When a 2-atom Sb cluster on Ta(110) (lowest form found, unreacted with the surface) is calculated with RPBE (remark: the same calculation in r2SCAN+rVV10 missed its lab check), the Eb/n relative to isolated adatoms (positive = attractive) is -0.02 eV, the dissociation energy for loss of one atom as an isolated adatom is -0.04 eV and the per-atom atomisation energy of the adsorbed cluster into gas-phase atoms, leaving the clean slab is 3.98 eV.

When wurtzite GaN containing 33.3 at.% scandium relative to total cations ((0001) film, -3% biaxial strain, Ga32Sc16N48 SQS cell, homogeneous polarization switching via the h-BN-like structure) is calculated with DFT (LDA) (remark: not checked against measurements), the energy barrier for polarization reversal is 507.3 meV per formula unit and the energy of the switched state referenced to the as-built state, dopants staying on the same sites is 0.8 meV per formula unit.

When the Σ9 (111)/(-1-15)[1-10] asymmetric tilt grain boundary in rock-salt MgO is calculated with DFT-HSE06 (remark: not checked against measurements), the interfacial energy of the grain boundary is 2.281 J m-2.

When FKNb4O5 in #123 (geometry optimized at the r²SCAN level) is calculated with DFT-HSE06, the G/A (ballistic) across (001) is 0.0538 ×10¹⁵ S/m², the G/A (ballistic) across (100) is 0.249 ×10¹⁵ S/m², the G/A (ballistic) across (110) is 0.215 ×10¹⁵ S/m², the G/A (ballistic) across (101) is 0.223 ×10¹⁵ S/m² and the G/A (ballistic) across (111) is 0.205 ×10¹⁵ S/m².

We ran CCSD(T) with measured sublimation enthalpies on the reaction 1/2 [RhCl3]2(g) + 3/2 SiH4(g) → Rh(s) + 3/2 SiCl2(g) + 3 H2(g) and found that its ΔH_rxn(298 K) is -2.54 eV.

When Nb (niobium) in #229 (tensile axis ∥ [110], all other σij = 0) is calculated with DFT-PBEsol (remark: past the first instability in r2SCAN), the true tensile stress σ at ε = 15% is 16.7 GPa, the true tensile stress σ at ε = 17.5% is 19.8 GPa, the true tensile stress σ at ε = 20% is 22.5 GPa, the true tensile stress σ at ε = 22.5% is 24.7 GPa, the true tensile stress σ at ε = 25% is 26.5 GPa and the true tensile stress σ at ε = 27.5% is 27.9 GPa.

We ran ωB97M-V/SMD//B3LYP-D4 on the second transition state in the aqueous cleavage of the Si-O bond of Si(CH3)2(OH)-OH (a cluster model of a low-k organosilicate) by F⁻ (3 further explicit waters, etchant at 1 mol/L, associative path; at this point: Si-O breaks) and found that its Si-O Wiberg bond order (bond to the leaving group) is 0.14, its partial charge on the central Si from IAO population analysis is 1.75 e and its net atomic charge of the leaving O from IAO population analysis is -0.92 e.

We ran ωB97M-V//ωB97X-D3(BJ) on the gas-phase dissociation ZnMe(CF3) → Zn(CF3) + CH3 (remark: not checked against measurements) and found that its bond dissociation energy at 0 K is 3.19 eV.

When vanadium incorporated on the Si sublattice in alpha-quartz silica in #154 (-1 charge state, S = 1, near-C2 symmetry) is calculated with PBEsol on HSE06 geometries, the total oxygen spin population is 0.20 electrons, the total silicon spin population is 0.03 electrons and the total vanadium spin population is 1.77 electrons.

We ran PBE0-D3(BJ)/SMD//B3LYP-D4 with 12 explicit outer waters on the aqueous equilibrium [Al(OH)2(H2O)3]⁺ ⇌ [Al(OH)3(H2O)2] + H⁺ (remark: the same calculation in ωB97M-V/SMD missed its lab check; the method's mean absolute error on like measurements is 2.2 log units) and found that its pK_a at 25 °C is 5.0.

When the reaction HCl(g) → Cl(surface) + 1/2 H2(g) on Cl adsorbed on clean Al(100), coverage 18.9 nm⁻² (1.27 nm² supercell) is calculated with RPBE//r2SCAN+rVV10 (remark: r2SCAN+rVV10 missed its lab check; a rebuilt layer, which a real surface needn't reach), the mean differential reaction energy over the range from zero to this coverage is -0.81 eV.

We ran ωB97M-V//ωB97X-D3(BJ) on the gas-phase dissociation ZnH(hmds)⁺ → Zn(hmds) + H⁺ (hmds: bis(trimethylsilyl)amido) (remark: not checked against measurements) and found that its ΔE of dissociation at 0 K is 8.91 eV.

When the reaction CH3CH2CH3* → CH3CH2CH2* + H* on Si-terminated TiSi(210) (axes b < c < a) is calculated with rev-vdW-DF2, the C-H separation at the saddle point for the dissociating bond is 1.68 Å, the abs(ν_imag) at the TS, rigid slab is 895 1/cm, the transition-state net Bader charge of the adsorbate is -0.54 e and the ZPE correction to the forward barrier is -0.16 eV.

We ran ωB97M-V with measured sublimation enthalpies on the reaction Ir(acac)(CO)2(g) + 19/2 O3(g) → Ir(s) + 3 CO2(g) + 4 CO(g) + 19/2 O2(g) + 7/2 H2O(g) (acac: acetylacetonate) (remark: this method missed its lab check) and found that its ΔH_rxn(298 K) is -36.27 eV.

We ran ωB97M-V//ωB97X-D3(BJ) on loss of Cl⁻ from gaseous CuClBr⁻ to give CuBr (remark: not checked against measurements; the double hybrid and the other functionals disagree) and found that its ΔE of dissociation at 0 K is 3.13 eV.

When a surface Zn atom (bonded to 3 O, and to Cl of the adsorbate; 0.8 Å below the adsorbate-free surface's top heavy atom) beside intact adsorbed Si2Cl6 on InGaZnO4 (amorphous, 6.9 surface OH per nm²) (0.86 nm⁻² coverage) is calculated with PBEsol ΔSCF on r2SCAN+rVV10 geometries (remark: its lab check passed, but had no case like this; one small patch, and a learned potential made the glass; the surface is metastable, as it has a lower form; at best metastable, as a reacted form is lower; a bond of the surface opens), the Zn 2p3/2 chemical shift referenced to the substrate's own Zn 2p3/2 line is 0.85 eV.

When the aqueous reaction of the HF2⁻ anion with Zn(OH)(H2O)2-OZn(OH)(H2O)2 (a model cluster for oxides of In, Ga, Zn or Sn, including IGZO and ITO) that breaks the Zn-O bond (3 added explicit waters, c(etchant) = 1 mol/L, via initial addition of the new group to the metal) is calculated with PBE0-D3(BJ)/SMD//B3LYP-D4 (remark: this method missed its lab check; the metal has fewer neighbors than in many solids, so may react far more easily than its film; the metal may hold too few waters; ωB97M-V's barriers on metals are below measured ones; forms with a further bridge, which can be much lower, were left out), the activation free energy at 25 °C (largest rise from the reactants or any earlier minimum, on or off the pathway) is 45.6 kJ mol⁻¹ and the log10 of the Eyring rate constant per bond (s⁻¹) at 25 °C and 1 M etchant is 4.8.

We ran DFT (LDA) on rutile-structured TiO2 with 1 calcium substituted for titanium and 2 interstitially incorporated hydrogen per 8 formula units (lowest-energy configuration found, relaxed to zero stress, space group Cm, parent rutile axes with a ≤ b) (remark: the same calculation in PBEsol on the r2SCAN+rVV10 structure missed its lab check) and found that its a-axis high-frequency permittivity ε∞ is 6.14, its b-axis optical permittivity is 6.51 and its clamped-ion dielectric constant in the c direction is 6.71.

We ran r2SCAN with HSE06 band edges + a polaron self-interaction correction on Ag_Al in Al3InP4 in #215 (chemically ordered alloy) (remark: less sure for a partly filled d or f shell; may be too deep; a charge may not be stable; the host's gap may be too narrow) and found that its (2-/-) CTL above the VBM is 1.39 eV and its (2-/-) CTL below the CBM is 1.01 eV.

When the dissociation of adsorbed CHNH2 into adsorbed CNH2 and H on the Al/Ni-terminated NiAl(110) surface is calculated with harmonic transition-state theory on RPBE//rev-vdW-DF2, the log10 of the forward rate constant in s⁻¹ at 200 °C is 7.0, the log10 of the forward rate constant in s⁻¹ at 300 °C is 8.4, the log10 of the forward rate constant in s⁻¹ at 400 °C is 9.3 and the log10 of the backward rate constant in site⁻¹ s⁻¹ at 300 °C and unit coverages is 6.6.

We ran LC-ωPBE-D3(BJ)/SMD//B3LYP-D4 on the aqueous cleavage of the Si-Si bond of Si(BH3⁻)(SiH3)(OH)-SiH3 (a cluster model of silicon with boron) by water (pure water, 3 explicit water molecules added, direct reaction, no adduct formed) (remark: this method missed its lab check; in ωB97M-V/SMD it lies below a neighboring minimum, so is no barrier from that side) and found that its relative Gibbs energy of TS2 (2 H transfers, 25 °C, separated reactants = 0) is 97.2 kJ mol⁻¹.

We ran binary-encounter-Bethe (BEB) theory on Hartree-Fock orbitals with an ωB97M-V threshold on gaseous BF(NH2) (name: amidofluoroboron) (remark: not checked against measurements) and found that its ionization rate constant Kiz for Maxwellian electrons at Te = 2 eV is 1.6e-16 m³/s, its ionization rate constant Kiz for Maxwellian electrons at Te = 3 eV is 1e-15 m³/s, its ionization rate constant Kiz for Maxwellian electrons at Te = 5 eV is 6e-15 m³/s and its ionization rate constant Kiz for Maxwellian electrons at Te = 10 eV is 3.1e-14 m³/s.

We ran B3LYP-D4/C-PCM on the first transition state in the aqueous cleavage of the Si-O bond of Si(OH)3-OH by OH⁻ (3 further explicit waters, etchant at 1 mol/L, associative path; at this point: Si-O forms) and found that its silicon–oxygen separation along the bond to the leaving group is 1.680 Å, its imaginary frequency magnitude is 216 1/cm, its Si···O distance for the bond being formed is 2.330 Å and its angle of the bond being formed to the leaving-group bond is 175 deg.

When Mo(NtBu)2(NMe2)2 adsorbed on hydroxylated anatase TiO2(001), with 4.7 terminal OH per nm² (undissociated, 0.39 molecules/nm²) is calculated with HSE06-D3//r2SCAN+rVV10 (remark: not checked against measurements; the real surface's reconstruction is left out), the adsorption energy E_ads (negative = exothermic) is -1.93 eV.

When perovskite SrTiO3 with 3 Ba for Sr in 4 formula units (lowest arrangement found, (001) film at -2% biaxial strain, space group P4mm, pseudocubic axes a ≤ b, single domain at 0 K and fixed strain) is calculated with r2SCAN+rVV10 with PBEsol's Born charges and ε∞ (remark: this method missed its lab check; for one orientation of the dopants; the cell is polar, so this may be a frozen ferroelectric's response; r2SCAN+rVV10 missed a lab check of how strain shifts anatase's soft mode; omits the quantum motion that keeps real SrTiO3 non-polar), the P_ind normal to the film (E = 1 MV/cm, softer sense) is 2.17 μC/cm² and the electrostatic energy density stored at 1 MV/cm in the dielectrically softer direction along the film normal is 1.12 J/cm³.

We ran scalar-relativistic CCSD(T) on a free pair of neutral nitrogen and technetium atoms (lowest-energy electronic solution found, head-on encounter, energy as ECM) (remark: not checked against measurements) and found that its classical turning point at 1000 eV is 0.4212 Å.

We ran PBEsol (partly with r2SCAN force constants) + T-matrix and Boltzmann transport on Se_As in zinc-blende gallium arsenide (1×10²⁰ cm⁻³ of defects in the +1 charge state, neglecting phonon-carrier scattering) (remark: the same calculation in r2SCAN missed its lab check on dopants that give free carriers) and found that its lattice thermal conductivity κL at 300 K in the mass-only approximation for defect scattering is 35.9 W m⁻¹ K⁻¹.

When HfO2 in the tetragonal P42/nmc structure with Mg replacing 6.25% of the cations, charge-balanced by vacancies on 3.12% of the O sites (on a (111) polar-phase template at +2% epitaxial strain, in its own energetically favored orientation, one Hf30Mg2O62 quasirandom configuration) is calculated with r2SCAN+rVV10 (remark: the tetragonal cell is distorted, and is tetragonal only on average), the mean qB(Mg) is 1.77 e, the mean qB(Hf) is 2.73 e and the mean qB(O) is -1.38 e.

When the reaction RuH(CO)(g) + e⁻ → Ru(CO)(g) + H⁻(g) is calculated with B2GP-PLYP-D3(BJ)//ωB97X-D3(BJ) (remark: not checked against measurements), the thermodynamic threshold (T = 0 K) is 2.22 eV.

When the reaction WSCl(g) + e⁻ → WCl(g) + S⁻(g) is calculated with B2GP-PLYP-D3(BJ)//ωB97X-D3(BJ) (remark: not checked against measurements), the thermodynamic threshold (T = 0 K) is 3.72 eV.

We ran harmonic transition-state theory on optB88-vdW//rev-vdW-DF2 on CH3O(ads) → HCHO(ads) + H(ads) on Si-terminated CoSi2(111) (remark: the same calculation in rev-vdW-DF2 missed its lab check on barriers) and found that its log10 of the forward rate constant in s⁻¹ at 200 °C is -0.5, its log10 of the forward rate constant in s⁻¹ at 300 °C is 1.6, its log10 of the forward rate constant in s⁻¹ at 400 °C is 3.1 and its log10 of the backward rate constant in site⁻¹ s⁻¹ at 300 °C and unit coverages is 6.8.

When V_O-N_O in sinoite (disilicon dinitride oxide) (charge +2, spin 1/2, about Cs symmetry, nucleus: N with 3 Si at 1.71 to 1.73 Å, 2.67 Å from the atom with the most spin, mean of 2 alike) is calculated with DFT-HSE06, the ¹⁴N Fermi contact hyperfine constant is 8.80 MHz, the b(¹⁴N) in A∥ = a + 2b is 3.07 MHz, the ¹⁴N NQCC is -1.95 MHz, the ηQ is 0.03, the ∫(ρ↑ − ρ↓) dV over the atom's Voronoi cell is 0.053 electrons and the site-projected net spin of s character (PAW sphere) is 0.004 electrons.